| compound | symmetry | theory | result | observed |
|---|---|---|---|---|
| TiTaW2 | #99 | SevenNet-0 (machine-learned potential) | Hill shear modulus 21.83 GPa; VRH Young's modulus 63.21 GPa; second-order elastic constant C11 246.3 GPa; second-order elastic constant C12 181.9 GPa; second-order elastic constant C13 174.1 GPa; second-order elastic constant C33 253.9 GPa | - |
| diamond (C) | - | DFT (PBE) | Hill shear modulus 520.3 GPa; VRH Young's modulus 1115 GPa; second-order elastic constant C11 1052 GPa; second-order elastic constant C12 124.2 GPa; second-order elastic constant C44 561.7 GPa | shear modulus 532.23 GPa (cubic, 298 K), Young's modulus 1000 GPa (diamond, 298 K), C11 1076 GPa (diamond, single crystal, 298 K, adiabatic), C12 125 GPa (diamond, 300 K), C44 576 GPa (cubic, single crystal) |